Simulation summary

When Na₄Ge₂Te₅ in P1̄ is calculated with r2SCAN+rVV10, the elastic shear modulus is 12 GPa and the tensile modulus is 30 GPa.